First-principles data

With DFT (PBEsol), we obtain for a neutral Ag vacancy (site 1 of 2) in Ag3BiSe4 [Pmn21] (32-atom cell) (remark: doubtful: the cells may differ in a second way, such as a distortion that only some of them made, so their differences needn't come from the stated change) a D(E) averaged from about 0.4 eV below to about 0.4 eV above EF of 0.628 states/eV per atom.
With MEAM (force field), we obtain for PtCu4 [I4/m] a Voigt–Reuss–Hill shear modulus of 44.52 GPa, a VRH Young's modulus of 122.0 GPa, a C11 of 205.0 GPa, a C12 of 122.8 GPa, a C13 of 142.0 GPa and a C33 of 181.7 GPa.
Calculations on Ag_In in orthorhombic Pt8In2P [Cmmm] (site fraction 1/6) with DFT (PBEsol) yield a D(E) averaged from about 0.4 eV below to about 0.4 eV above EF of 0.557 states/eV per atom.
Calculations on V_Mn (q = 0) (site 1 of 2) in triclinic YMnGeO5 [P-1] (periodic cell with 32 atoms) with DFT (r2SCAN) yield a net μ_spin per cell of 3 Bohr magnetons and a largest single-site spin moment (m_max) of 2.522 Bohr magnetons.
Calculations on rhombohedral InSb2Te4 [R-3m] with DFT (LDA) yield a D(E) averaged from about 0.2 eV below to about 0.2 eV above EF of 0.421 states/eV per atom.
With DFT (LDA), we obtain for the (100) surface of HfZrAg [I4mm] (4.8 Å film) a calculated band gap of 0.0 eV.
With DFT (r2SCAN), we obtain for V_As (q = 0) (site 5 of 7) in rhombohedral In4Al4PAs7 [R3m] (periodic cell with 48 atoms) (remark: doubtful: the moment doesn't fit the electron count, so bands are partly filled on this k-mesh) a calculated highest occupied to lowest unoccupied eigenvalue gap of 0.000 eV.
Calculations on V_N (q = 0) in cubic Ca6Mg2N [Fm-3m] (periodic cell with 36 atoms) with rev-vdW-DF2 yield a D(E) averaged from about 0.4 eV below to about 0.4 eV above EF of 0.887 states/eV per atom.
Calculations on the (110) surface of Hf3Pd5 [P4/mmm] (4.8 Å film) with DFT (r2SCAN) yield an electron work function of 4.1 eV.
With DFT (r2SCAN), we obtain for monoclinic Ba3PdPt2Mn3Ga3 [Cm] a magnetization M of 1.0 μB/atom.
Calculations on the hexagonal Nb4B2SnGe(11-20) surface [P-6m2] (film thickness 6.5 Å) with DFT (PBEsol) yield a D(E) averaged from about 0.2 eV below to about 0.2 eV above EF of 0.657 states/eV per atom.
With r²SCAN+rVV10, we obtain for Se_S (site 1 of 3) in monoclinic K2Sn2S5 [C2/c] (site fraction 1/20) (remark: doubtful: it includes the strain energy of another functional's geometry) a substitution energy E_sub of 0.2 eV.
Calculations on Br substituting for Cl in Cs2NaFeCl6 [I4/mmm] (1 in 18) with AM05 yield a net μ_spin per cell of 15 Bohr magnetons and a largest single-site spin moment (m_max) of 3.918 Bohr magnetons.
Calculations on the orthorhombic V2Ni3(100) surface [Cmcm] (film thickness 19.0 Å) with MACE-MPA-0 (machine-learned potential) yield a surface formation energy of 2.3 J m⁻².
With DFT (r2SCAN), we obtain for monoclinic In3Ga3Al2P2As6 [C2] an average distance between In and its 4 nearest neighbours of 2.605 angstrom and an average distance between Ga and its 4 nearest neighbours of 2.447 angstrom.
Calculations on a freestanding sheet of hexagonal SnZnSeTe [P6_3mc] (1 layer thick) with r²SCAN+rVV10 (remark: doubtful) yield an electron affinity of 4.7 eV.
With hybrid DFT (HSE06), we obtain for Nb substituting for Cu in SrCuO2 [Cmcm] (1 in 8) a D(E) averaged from about 0.4 eV below to about 0.4 eV above EF of 0.099 states/eV per atom.
Calculations on hexagonal Ca3AuIn3SiGe [P-6] with optB88-vdW yield a D(E) averaged from about 0.4 eV below to about 0.4 eV above EF of 0.239 states/eV per atom.
Calculations on Ni_Hf (q = 0) (14-fold site) in trigonal Hf6NiTe2 [P31m] (pure-element reservoirs, 27-atom supercell) with SevenNet-l3i5 (machine-learned potential) yield a formation energy of 0.7 eV.
With r²SCAN+SOC, we obtain for Mo substituting for Nb in NbIr2Rh [P4/mmm] (1 in 8) a D(E) averaged from about 0.4 eV below to about 0.4 eV above EF of 0.448 states/eV per atom.
Calculations on monoclinic MnPSe4 [C2/m] with rVV10 (remark: without LO-TO splitting) yield a highest-frequency Γ mode without LO–TO splitting of 337 1/cm.
Calculations on Au substituting for Ag (4-fold site) in BaAg2BiP [P4/nmm] (1 in 16) with PET-OMAD-S (machine-learned potential) yield a substitution energy E_sub of 0.0 eV.
With hybrid DFT (HSE06), we obtain for Au substituting for Sn in Ti2Sn [P63/mmc] (1 in 12) (remark: doubtful) a substitution energy E_sub of 0.6 eV.
With CHGNet 0.3.0 (machine-learned potential), we obtain for Zn25Cd2 [P1] (middle pair) (remark: doubtful: the cells may differ in a second way, such as a distortion that only some of them made, so their differences needn't come from the stated change) an E(pair) − E(isolated defects) of -0.034 eV.